Simulation summary

ωB97M-V/SMD//B3LYP-D4 with no outer waters run on aqueous half-reaction [MoO2F2(H2O)2] + H⁺ + e⁻ ⇌ [MoOF2(OH)(H2O)2] (remark: this method missed its lab check; the method's mean absolute error on like measurements is 0.49 V; a structure keeps a stray imaginary mode) finished: E°_red (vs. SHE) = 0.23 V
ωB97M-V/SMD//B3LYP-D4 with 12 explicit outer waters plus a DLPNO-CCSD(T) correction found without them run on the aqueous half-reaction [Sn(C2O4)(OH)4]²⁻ + 2 H⁺ + 2 e⁻ ⇌ [Sn(C2O4)(OH)2]²⁻ + 2 H2O, ligand, in any protonation state: oxalate (remark: the method's mean absolute error on like measurements is 0.09 V) finished: E°_red (vs. SHE) = -0.12 V
r²SCAN-D4/SMD//B3LYP-D4 with 12 explicit outer waters run on aqueous half-reaction [MoCl3(OH)(H2O)2] + e⁻ ⇌ [MoCl3(OH)(H2O)2]⁻ (remark: the method's mean absolute error on like measurements is 0.30 V) finished: E°_red (vs. SHE) = -0.02 V
PBE0-D3(BJ)/SMD//B3LYP-D4 with no outer waters and a literature proton hydration energy run on aqueous half-reaction [RuOF3(OH)(H2O)] + 2 e⁻ ⇌ [RuF3(OH)3]²⁻ (remark: the same calculation in ωB97M-V/SMD missed its lab check; the method's mean absolute error on like measurements is 0.38 V) finished: E°_red (vs. SHE) = 1.28 V
PBE0-D3(BJ)/SMD//B3LYP-D4 with 12 explicit outer waters run on aqueous half-reaction [Co(C2H3N3)(H2O)5]³⁺ + e⁻ ⇌ [Co(C2H3N3)(H2O)5]²⁺, ligand, in any protonation state: 1,2,4-triazole (remark: the method's mean absolute error on like measurements is 0.19 V) finished: E°_red (vs. SHE) = 1.83 V
ωB97M-V/C-PCM//B3LYP-D4 with no outer waters and a literature proton hydration energy run on the aqueous half-reaction [Ru(C2H3O2)(H2O)5]²⁺ + e⁻ ⇌ [Ru(C2H3O2)(H2O)5]⁺, ligand, in any protonation state: acetate (remark: the same calculation in ωB97M-V/SMD missed its lab check) finished: E°_red (vs. SHE) = 1.03 V
ωB97M-V/C-PCM//B3LYP-D4 with no outer waters and a literature proton hydration energy run on aqueous half-reaction [CoCl4(H2O)2]⁻ + e⁻ ⇌ [CoCl4]²⁻ + 2 H2O (remark: the same calculation in ωB97M-V/SMD missed its lab check; a closed shell was kept, though an open one is lower; a structure keeps a stray imaginary mode) finished: E°_red (vs. SHE) = 2.35 V
PBE0-D3(BJ)/SMD//B3LYP-D4 with no outer waters and a literature proton hydration energy run on aqueous half-reaction [WO3(OH)]⁻ + 2 H2O + e⁻ ⇌ [WO(OH)5]²⁻ (remark: the same calculation in ωB97M-V/SMD missed its lab check; the method's mean absolute error on like measurements is 0.38 V) finished: E°_red (vs. SHE) = -1.97 V
r²SCAN-D4/SMD//B3LYP-D4 with no outer waters and a literature proton hydration energy run on aqueous half-reaction [RuF4(H2O)2]⁻ + e⁻ ⇌ [RuF4(H2O)2]²⁻ (remark: the same calculation in ωB97M-V/SMD missed its lab check; the method's mean absolute error on like measurements is 0.26 V) finished: E°_red (vs. SHE) = -1.78 V
PBE0-D3(BJ)/SMD//B3LYP-D4 with no outer waters and a literature proton hydration energy run on electrode reaction [Ge(OH)3(H2O)2]⁺ + 2 e⁻ = [Ge(OH)3]⁻ + 2 H2O in water (remark: the same calculation in ωB97M-V/SMD missed its lab check; the method's mean absolute error on like measurements is 0.38 V) finished: E°_red (vs. SHE) = -0.24 V
ωB97M-V/C-PCM//B3LYP-D4 with no outer waters and a literature proton hydration energy run on aqueous [IrCl3(H2O)3]⁺/[IrCl3(H2O)3] redox couple (remark: the same calculation in ωB97M-V/SMD missed its lab check) finished: E°_red (vs. SHE) = 2.51 V
r²SCAN-D4/SMD//B3LYP-D4 with 12 explicit outer waters run on aqueous half-reaction [MoO2F(OH)(H2O)2] + H⁺ + e⁻ ⇌ [MoOF(OH)2(H2O)2] (remark: the method's mean absolute error on like measurements is 0.30 V) finished: E°_red (vs. SHE) = -0.11 V
r²SCAN-D4/SMD//B3LYP-D4 with 12 explicit outer waters run on the aqueous half-reaction [Ce(OH)(H2O)7]³⁺ + H⁺ + e⁻ ⇌ [Ce(H2O)8]³⁺ (remark: the method's mean absolute error on like measurements is 0.30 V; Ce's f orbital was held fixed, which can move it by several kJ/mol) finished: E°_red (vs. SHE) = 1.09 V
LC-ωPBE-D3(BJ)/SMD//B3LYP-D4 with no outer waters and a literature proton hydration energy run on aqueous [RuF2(H2O)4]⁺/[RuF2(H2O)4] redox couple (remark: the same calculation in ωB97M-V/SMD missed its lab check; the method's mean absolute error on like measurements is 0.44 V) finished: E°_red (vs. SHE) = -0.45 V
LC-ωPBE-D3(BJ)/SMD//B3LYP-D4 with no outer waters run on aqueous half-reaction [VO2Cl(OH)]⁻ + H2O + H⁺ + e⁻ ⇌ [VOCl(OH)2(H2O)]⁻ (remark: the same calculation in ωB97M-V/SMD missed its lab check; the method's mean absolute error on like measurements is 0.44 V) finished: E°_red (vs. SHE) = 0.53 V
LC-ωPBE-D3(BJ)/SMD//B3LYP-D4 with no outer waters and a literature proton hydration energy run on the aqueous half-reaction [MoO3F(OH)]²⁻ + H2O + e⁻ ⇌ [MoO2F(OH)3]³⁻ (remark: the same calculation in ωB97M-V/SMD missed its lab check; the method's mean absolute error on like measurements is 0.44 V) finished: E°_red (vs. SHE) = -1.78 V
r²SCAN-D4/SMD//B3LYP-D4 with no outer waters and a literature proton hydration energy run on aqueous half-reaction [Mn(H2O)6]³⁺ + e⁻ ⇌ [Mn(H2O)6]²⁺ (remark: the same calculation in ωB97M-V/SMD missed its lab check; the method's mean absolute error on like measurements is 0.26 V) finished: E°_red (vs. SHE) = 1.93 V
DLPNO-CCSD(T)/CBS//B3LYP-D4 plus ωB97M-V/SMD solvation with no outer waters and a literature proton hydration energy run on aqueous half-reaction [SnCl3(OH)(H2O)2] + 2 e⁻ ⇌ [SnCl3(OH)]²⁻ + 2 H2O (remark: the same calculation in ωB97M-V/SMD missed its lab check; the method's mean absolute error on like measurements is 0.29 V) finished: E°_red (vs. SHE) = -0.06 V
r²SCAN-D4/SMD//B3LYP-D4 with 12 explicit outer waters run on aqueous half-reaction [Co(C2H4NO2)(H2O)4]²⁺ + e⁻ ⇌ [Co(C2H4NO2)(H2O)4]⁺, ligand, in any protonation state: glycinate (remark: the method's mean absolute error on like measurements is 0.30 V) finished: E°_red (vs. SHE) = 0.39 V
ωB97M-V/SMD//B3LYP-D4 with no outer waters and a literature proton hydration energy run on aqueous half-reaction [VF3(H2O)3] + e⁻ ⇌ [VF3(H2O)3]⁻ (remark: this method missed its lab check; the method's mean absolute error on like measurements is 0.49 V) finished: E°_red (vs. SHE) = -1.34 V
ωB97M-V/SMD//B3LYP-D4 with no outer waters and a literature proton hydration energy run on aqueous half-reaction [Cu(SO4)(H2O)5] + e⁻ ⇌ [Cu(SO4)(H2O)3]⁻ + 2 H2O, ligand, in any protonation state: sulfate (remark: this method missed its lab check; the method's mean absolute error on like measurements is 0.49 V) finished: E°_red (vs. SHE) = 0.44 V
ωB97M-V/SMD//B3LYP-D4 with 12 explicit outer waters run on the aqueous half-reaction [Cu(C3H2O4)2(H2O)]²⁻ + e⁻ ⇌ [Cu(C3H2O4)2(H2O)]³⁻, ligand, in any protonation state: malonate (remark: the method's mean absolute error on like measurements is 0.19 V) finished: E°_red (vs. SHE) = -0.38 V
ωB97M-V/SMD//B3LYP-D4 with no outer waters run on aqueous half-reaction [SnCl2(OH)2(H2O)2] + 2 H⁺ + 2 e⁻ ⇌ [SnCl2(H2O)2] + 2 H2O (remark: this method missed its lab check; the method's mean absolute error on like measurements is 0.49 V) finished: E°_red (vs. SHE) = 0.44 V
LC-ωPBE-D3(BJ)/SMD//B3LYP-D4 with no outer waters run on half-reaction [As(HPO4)(OH)4]⁻(aq) + 2 H⁺(aq) + 2 e⁻ → [As(HPO4)(OH)2]⁻(aq) + 2 H2O, ligand, in any protonation state: phosphate (remark: the same calculation in ωB97M-V/SMD missed its lab check; the method's mean absolute error on like measurements is 0.44 V) finished: E°_red (vs. SHE) = 0.61 V
LC-ωPBE-D3(BJ)/SMD//B3LYP-D4 with no outer waters run on aqueous half-reaction [MoO2F2(OH)]⁻ + H⁺ + e⁻ ⇌ [MoOF2(OH)2]⁻ (remark: the same calculation in ωB97M-V/SMD missed its lab check; the method's mean absolute error on like measurements is 0.44 V) finished: E°_red (vs. SHE) = 0.42 V
ωB97M-V/SMD//B3LYP-D4 with 12 explicit outer waters run on aqueous half-reaction [Au(OH)3(H2O)] + 2 H⁺ + 2 e⁻ ⇌ [Au(OH)(H2O)] + 2 H2O (remark: the method's mean absolute error on like measurements is 0.19 V) finished: E°_red (vs. SHE) = 1.25 V
LC-ωPBE-D3(BJ)/SMD//B3LYP-D4 with no outer waters and a literature proton hydration energy run on aqueous half-reaction [Fe(OH)3(H2O)3] + e⁻ ⇌ [Fe(OH)3(H2O)]⁻ + 2 H2O (remark: the same calculation in ωB97M-V/SMD missed its lab check; the method's mean absolute error on like measurements is 0.44 V) finished: E°_red (vs. SHE) = 0.11 V
PBE0-D3(BJ)/SMD//B3LYP-D4 with no outer waters and a literature proton hydration energy run on aqueous half-reaction [Au(C2O4)(OH)(H2O)] + 2 e⁻ ⇌ [Au(C2O4)(OH)]²⁻ + H2O, ligand, in any protonation state: oxalate (remark: the same calculation in ωB97M-V/SMD missed its lab check; the method's mean absolute error on like measurements is 0.38 V) finished: E°_red (vs. SHE) = 0.93 V
r²SCAN-D4/SMD//B3LYP-D4 with no outer waters run on aqueous half-reaction [MoCl2(OH)3(H2O)]⁻ + H⁺ + e⁻ ⇌ [MoCl2(OH)2(H2O)2]⁻ (remark: the same calculation in ωB97M-V/SMD missed its lab check; the method's mean absolute error on like measurements is 0.26 V) finished: E°_red (vs. SHE) = -0.69 V
LC-ωPBE-D3(BJ)/SMD//B3LYP-D4 with no outer waters and a literature proton hydration energy run on aqueous [Ru(OH)2(H2O)4]⁺/[Ru(OH)2(H2O)4] redox couple (remark: the same calculation in ωB97M-V/SMD missed its lab check; the method's mean absolute error on like measurements is 0.44 V) finished: E°_red (vs. SHE) = -0.98 V
ωB97M-V/SMD//B3LYP-D4 with no outer waters and a literature proton hydration energy run on the aqueous half-reaction [Cu(C5H5N)(H2O)4]²⁺ + e⁻ ⇌ [Cu(C5H5N)(H2O)2]⁺ + 2 H2O, ligand, in any protonation state: pyridine (remark: this method missed its lab check; the method's mean absolute error on like measurements is 0.49 V) finished: E°_red (vs. SHE) = 0.81 V
ωB97M-V/SMD//B3LYP-D4 with 12 explicit outer waters run on aqueous half-reaction [SnF3(OH)(H2O)2] + 2 e⁻ ⇌ [SnF3(OH)]²⁻ + 2 H2O (remark: the method's mean absolute error on like measurements is 0.19 V) finished: E°_red (vs. SHE) = -0.27 V